First-principles data

1. wurtzite carborundum, +1.2% uniaxial strain along [1-100]: PBEsol on HSE06 bands + SOC isotropically averaged electron mobility μ_e at 300 K 1684 cm²/Vs, electron mobility μ_e at 300 K averaged over directions normal to the stress axis 1842 cm²/Vs, isotropically averaged hole mobility (T = 300 K) 279.0 cm²/Vs, mean transverse hole mobility μ_h (⊥ loading axis, T = 300 K) 363.9 cm²/Vs [observed: SiC (4H, P63mc): electron mobility = 400 cm²/(V s) (1e+18 carriers per cm³, approximate value); unstrained SiC (phase not stated): hole mobility = 40 cm²/(V s) (300 K, drift mobility, highest value obtained)]
2. SrInP (P3m1, trigonal): PBEsol on HSE06 bands + SOC isotropically averaged electron mobility μ_e at 300 K 157.7 cm²/Vs, 300 K electron mobility parallel to the basal plane 163.8 cm²/Vs, c-axis electron mobility μ_n (300 K) 145.3 cm²/Vs, isotropically averaged hole mobility (T = 300 K) 252.2 cm²/Vs, hole mobility in the ab plane at 300 K 119.9 cm²/Vs, hole mobility along the c axis at 300 K 517.0 cm²/Vs
3. wurtzite ZnTe (P63mc), at 2 GPa: PBEsol on HSE06 bands + SOC isotropically averaged electron mobility μ_e at 300 K 1115 cm²/Vs, 300 K electron mobility parallel to the basal plane 1072 cm²/Vs, c-axis electron mobility μ_n (300 K) 1201 cm²/Vs, isotropically averaged hole mobility (T = 300 K) 195.3 cm²/Vs, hole mobility in the ab plane at 300 K 237.0 cm²/Vs, hole mobility along the c axis at 300 K 112.0 cm²/Vs [observed: ZnTe (F-43m): hole mobility = 0.01 m²/(V s) (300 K, p-type); ZnTe (phase not stated): electron mobility = 340 cm²/(V s) (single crystal, n-type, strongly illuminated); ZnTe (sphalerite, F-43m) at ambient pressure: electron mobility = 340 cm²/(V s) (298 K); ZnTe (zinc blende, F-43m) at ambient pressure: hole mobility = 100 cm²/(V s) (approximate); ZnTe (zincblende, F-43m) at ambient pressure: electron mobility = 350 cm²/(V s) (298 K)]
4. TaRuP (F-43m, cubic): PBEsol on HSE06 bands + SOC isotropically averaged electron mobility μ_e at 300 K 590.8 cm²/Vs, isotropically averaged hole mobility (T = 300 K) 157.1 cm²/Vs